DFT results

r2SCAN meta-GGA run on orthorhombic Y3Cu6Sn5 (space group #71) finished: minimum copper–tin bond distance d_min = 2.59 Å, minimum yttrium–copper bond distance d_min = 3.07 Å
r2SCAN meta-GGA run on Sc5CS4 (space group I4/mmm) finished: minimum scandium–carbon bond distance d_min = 2.18 Å, minimum scandium–sulfur bond distance d_min = 2.56 Å
r2SCAN+rVV10 run on tetragonal Li2HgSiTe4 (space group #121) finished: minimum silicon–tellurium bond distance d_min = 2.52 Å, minimum lithium–tellurium bond distance d_min = 2.70 Å, minimum mercury–tellurium bond distance d_min = 2.86 Å
r2SCAN meta-GGA run on Y3Co2Al3 (space group Pnma) finished: minimum cobalt–aluminum bond distance d_min = 2.43 Å, minimum yttrium–cobalt bond distance d_min = 2.85 Å
r2SCAN+rVV10 run on orthorhombic BaAu2AsSe4 (space group #23) finished: minimum gold–selenium bond distance d_min = 2.45 Å, minimum arsenic–selenium bond distance d_min = 2.49 Å, minimum barium–selenium bond distance d_min = 3.38 Å
r2SCAN meta-GGA run on tetragonal SrCuAlSi2 (space group #119) finished: Si–Si nearest-neighbor distance = 2.43 Å, minimum aluminum–silicon bond distance d_min = 2.51 Å, minimum copper–silicon bond distance d_min = 2.51 Å, minimum strontium–silicon bond distance d_min = 3.24 Å
r2SCAN meta-GGA run on orthorhombic YNi4Rh (space group #65) finished: Ni–Ni nearest-neighbor distance = 2.40 Å, minimum nickel–rhodium bond distance d_min = 2.51 Å, minimum yttrium–nickel bond distance d_min = 2.83 Å
r2SCAN+rVV10 run on trigonal NaAgInBr6 (space group #149) finished: minimum indium–bromine bond distance d_min = 2.68 Å, minimum silver–bromine bond distance d_min = 2.73 Å, minimum sodium–bromine bond distance d_min = 2.94 Å
r2SCAN meta-GGA run on monoclinic Y2NiRh (space group #11) finished: minimum nickel–rhodium bond distance d_min = 2.58 Å, minimum yttrium–nickel bond distance d_min = 2.87 Å
r2SCAN+rVV10 run on tetragonal Cs2YbBrCl3 (space group #107) finished: minimum ytterbium–chlorine bond distance d_min = 2.67 Å, minimum ytterbium–bromine bond distance d_min = 2.90 Å, minimum cesium–chlorine bond distance d_min = 3.48 Å, minimum cesium–bromine bond distance d_min = 3.51 Å
r2SCAN meta-GGA run on monoclinic Ti4PSe5 (space group #12) finished: minimum titanium–phosphorus bond distance d_min = 2.42 Å, minimum titanium–selenium bond distance d_min = 2.53 Å
r2SCAN+rVV10 run on orthorhombic BaPdP2 (space group #38) finished: P–P nearest-neighbor distance = 2.13 Å, minimum palladium–phosphorus bond distance d_min = 2.34 Å, minimum barium–phosphorus bond distance d_min = 3.32 Å
r2SCAN meta-GGA run on Ba3SrAl8 (space group R3m) finished: Al–Al nearest-neighbor distance = 2.95 Å, minimum barium–aluminum bond distance d_min = 3.48 Å, minimum strontium–aluminum bond distance d_min = 3.48 Å
r2SCAN+rVV10 run on monoclinic SrHfS3 (space group #12) finished: minimum hafnium–sulfur bond distance d_min = 2.44 Å, minimum strontium–sulfur bond distance d_min = 2.96 Å
r2SCAN+rVV10 run on cubic Gd2CdSe4 (space group #227) finished: minimum cadmium–selenium bond distance d_min = 2.66 Å, minimum gadolinium–selenium bond distance d_min = 2.88 Å
r2SCAN meta-GGA run on tetragonal MgRh4Al3 (space group #123) finished: minimum rhodium–aluminum bond distance d_min = 2.57 Å, minimum magnesium–rhodium bond distance d_min = 2.62 Å
r2SCAN meta-GGA run on orthorhombic Li2SrSbH (space group #63) finished: minimum lithium–hydrogen bond distance d_min = 1.85 Å, minimum lithium–antimony bond distance d_min = 2.77 Å, minimum strontium–hydrogen bond distance d_min = 3.09 Å
r2SCAN+rVV10 run on monoclinic Ra4UN4 (space group #12) finished: minimum uranium–nitrogen bond distance d_min = 2.01 Å, minimum radium–nitrogen bond distance d_min = 2.69 Å
r2SCAN meta-GGA run on hexagonal V4GaC2Sb (space group #187) finished: minimum vanadium–carbon bond distance d_min = 2.04 Å, minimum vanadium–gallium bond distance d_min = 2.70 Å, minimum vanadium–antimony bond distance d_min = 2.81 Å
r2SCAN meta-GGA run on orthorhombic Ca4Ga3Ge (space group #25) finished: Ga–Ga nearest-neighbor distance = 2.53 Å, minimum gallium–germanium bond distance d_min = 2.61 Å, minimum calcium–gallium bond distance d_min = 3.16 Å, minimum calcium–germanium bond distance d_min = 3.16 Å
r2SCAN meta-GGA run on cubic Mn2FeCo (space group #216) finished: minimum manganese–cobalt bond distance d_min = 2.54 Å, minimum manganese–iron bond distance d_min = 2.54 Å, Mn–Mn nearest-neighbor distance = 2.54 Å
r2SCAN+rVV10 run on TlYP2Se6 (space group P21) finished: minimum phosphorus–selenium bond distance d_min = 2.13 Å, minimum yttrium–selenium bond distance d_min = 2.96 Å, minimum thallium–selenium bond distance d_min = 3.22 Å
r2SCAN+rVV10 run on monoclinic C14H18Cl2N2O2Pd (space group #14) finished: minimum nitrogen–hydrogen bond distance d_min = 1.02 Å, minimum hydrogen–carbon bond distance d_min = 1.08 Å, minimum carbon–oxygen bond distance d_min = 1.36 Å, C–C nearest-neighbor distance = 1.38 Å, minimum nitrogen–palladium bond distance d_min = 2.06 Å, minimum hydrogen–chlorine bond distance d_min = 2.28 Å
r2SCAN+U+rVV10 run on cubic Fr2NaMoI6 (space group #225) finished: minimum molybdenum–iodine bond distance d_min = 2.83 Å, minimum sodium–iodine bond distance d_min = 3.09 Å, minimum francium–iodine bond distance d_min = 4.19 Å
r2SCAN+rVV10 run on orthorhombic In2Te (space group #63) finished: minimum indium–tellurium bond distance d_min = 3.05 Å
r2SCAN meta-GGA run on orthorhombic CaLa2Ru6P6 (space group #71) finished: minimum ruthenium–phosphorus bond distance d_min = 2.30 Å, minimum lanthanum–phosphorus bond distance d_min = 3.20 Å, minimum calcium–phosphorus bond distance d_min = 3.25 Å
r2SCAN meta-GGA run on Eu2Ni2Al3 (space group C2/m) finished: minimum nickel–aluminum bond distance d_min = 2.46 Å, minimum europium–nickel bond distance d_min = 2.87 Å
r2SCAN meta-GGA run on orthorhombic RbCaAsO4 (space group #63) finished: minimum arsenic–oxygen bond distance d_min = 1.68 Å, minimum calcium–oxygen bond distance d_min = 2.28 Å, minimum rubidium–oxygen bond distance d_min = 2.71 Å
r2SCAN meta-GGA run on monoclinic Sr3AlSi3 (space group #12) finished: Si–Si nearest-neighbor distance = 2.48 Å, minimum aluminum–silicon bond distance d_min = 2.52 Å, minimum strontium–silicon bond distance d_min = 3.01 Å, minimum strontium–aluminum bond distance d_min = 3.29 Å
r2SCAN meta-GGA run on Er5Si3 (space group P63/mcm) finished: minimum erbium–silicon bond distance d_min = 2.87 Å
r2SCAN meta-GGA run on rhombohedral Y3Sc5S8 (space group #166) finished: minimum scandium–sulfur bond distance d_min = 2.61 Å, minimum yttrium–sulfur bond distance d_min = 2.73 Å
r2SCAN meta-GGA run on MgPt2In (space group Pmm2) finished: minimum magnesium–platinum bond distance d_min = 2.77 Å, minimum platinum–indium bond distance d_min = 2.80 Å